[DD-r2SCANH] O8Sr6Ti [Fm-3m], Sr-site Ba, 1 in every 12 substituted: computed widest DOS gap near the Fermi level E_F = 5.541 eV, computed energy gap between occupied and unoccupied states = 5.541 eV
[r²SCAN] Cd4STe3 [Pmm2], Te-site Cl (site 2 of 2), 1 in every 12 substituted: lattice constant a = 4.542 Å, cell length b = 8.984 Å, c lattice constant = 6.374 Å, average bond length at the dopant site (4 nearest neighbors) = 2.869 Å, ΔV_atom/V_atom = 0.038 %
[GGA-PBEsol] MgNiPt2 [I4/mmm], (100) surface, slab thickness = 7.8 Å: near-Fermi-level density of states (DOS, window half-width ≈ 0.2 eV) = 0.995 states/eV per atom, maximum site-projected spin moment = 0.631 Bohr magnetons
[r²SCAN] BaIn6Pt4 [P-6m2], In-site Al (12-fold site), 1 in every 18 substituted: ΔE_sub = -0.16 eV